compound  symmetry  case  theory  remark  result
ferroelectric orthorhombic HfO₂  -  complex formed by a F substitutional on O and a F substitutional on O, charge state -1, total spin 1/2, O sites with CN = 3 (avg. O–Hf 2.10 Å) and CN = 4 (avg. 2.18 Å), point group ≈ C1  DD-PBE0 on HSE06 geometries  this charge is never the stable one; the electron may be partly the host's own  integrated spin density summed over all F sites 0.02 electrons; integrated spin density summed over all Hf sites 0.69 electrons; integrated spin density summed over all O sites 0.29 electrons
C-type Y₂O₃  -  complex formed by a Hf substitutional on Y and a F substitutional on O, S = 1/2 center of charge -1 and roughly C1 symmetry, on the Y site coordinated by 6 O at 2.28 Å on average  r2SCAN on HSE06 geometries  -  integrated spin density summed over all F sites 0.00 electrons; integrated spin density summed over all Hf sites 0.00 electrons; integrated spin density summed over all O sites 0.37 electrons; integrated spin density summed over all Y sites 0.62 electrons
zircon-type ZrSiO₄  -  complex formed by a H interstitial defect and a F substitutional on O, spin-1/2 center with charge -1 and roughly C1 symmetry  HSE06  -  integrated spin density summed over all F sites 0.02 electrons; integrated spin density summed over all H sites 0.05 electrons; integrated spin density summed over all O sites 0.17 electrons; integrated spin density summed over all Si sites 0.03 electrons; integrated spin density summed over all Zr sites 0.73 electrons
baddeleyite (ZrO₂)  -  complex formed by a Nb substitutional on Zr and a F substitutional on O, S = 1/2 center of charge +1 and roughly C1 symmetry, on the O site coordinated by 3 Zr at 2.09 Å on average  HSE06  -  integrated spin density summed over all F sites 0.03 electrons; integrated spin density summed over all Nb sites 0.79 electrons; integrated spin density summed over all O sites 0.15 electrons; integrated spin density summed over all Zr sites 0.03 electrons
α-quartz GeO₂  P3₁21  complex formed by a Hf substitutional on Ge and a F substitutional on O, spin-1/2 center with charge 0 and roughly C1 symmetry  DD-PBE0 on HSE06 geometries  this charge is never the stable one  integrated spin density summed over all F sites 0.11 electrons; integrated spin density summed over all Ge sites 0.49 electrons; integrated spin density summed over all Hf sites 0.05 electrons; integrated spin density summed over all O sites 0.35 electrons
HfZrO4  Pc  F on O's site next to W on Hf's site, polar orthorhombic phase, Hf and Zr in alternate (001) planes, charge -1, spin 1, on the O site with 2 Hf and 1 Zr at a mean 2.11 Å, about C1 symmetry  DD-PBE0 on HSE06 geometries  -  integrated spin density summed over all F sites 0.04 electrons; integrated spin density summed over all Hf sites 0.05 electrons; integrated spin density summed over all O sites 0.39 electrons; integrated spin density summed over all W sites 1.55 electrons; integrated spin density summed over all Zr sites -0.03 electrons